{"formula": "MoSTe", "sg": "P-3m1", "case": "neutral S vacancy, under +3% of biaxial strain in the (0001) plane (on the ordered crystal's own axes), 24-atom cell, from the pure elements", "xc": "rev-vdW-DF2", "formation enthalpy [eV]": 3.58}